First-principles data

orthorhombic B2 Fe1 Hf1 [Pnma] by r2SCAN => volume per atom 10.4 Å^3/atom
Cs4PuF7 [C2/m] by r2SCAN => volume per atom 26.8 Å^3/atom
orthorhombic Co2 In1 Mg6 [Immm] by r2SCAN => volume per atom 19.2 Å^3/atom
Sc6RhZn5 [Cmmm] by r2SCAN => volume per atom 18.1 Å^3/atom
orthorhombic In5 Mg2 Pd3 [Cmc2_1] by r2SCAN => volume per atom 20.3 Å^3/atom
hexagonal B2 La1 Ni8 Zr1 [P6/mmm] by r2SCAN => volume per atom 12.2 Å^3/atom
Zn3Rh3O8 [R-3m] by r2SCAN => volume per atom 10.9 Å^3/atom
monoclinic Au1 K1 P1 Te3 [C2/m] by r²SCAN+rVV10 => volume per atom 32.7 Å^3/atom
monoclinic Au1 Cu1 S1 Se3 [P2_1/m] by r2SCAN => volume per atom 21.7 Å^3/atom
orthorhombic Ag1 Np1 Pb2 S5 [Cmc2_1] by r²SCAN+rVV10 => volume per atom 24.2 Å^3/atom
hexagonal Cr1 Ge1 Ti1 [P-62m] by r2SCAN => volume per atom 15.1 Å^3/atom
hexagonal Ag1 Cu1 Mg3 Pd1 Y3 [P-6] by r2SCAN => volume per atom 22.2 Å^3/atom
triclinic Al1 Mo2 Si3 [P1] by r2SCAN => volume per atom 13.7 Å^3/atom
orthorhombic S1 Zn1 Zr3 [Cmcm] by r2SCAN => volume per atom 19.7 Å^3/atom
orthorhombic Ge2 La1 Y1 [Pmc2_1] by r2SCAN => volume per atom 25.0 Å^3/atom
monoclinic Ba3 Sn2 Zn4 [C2/m] by r2SCAN => volume per atom 30.8 Å^3/atom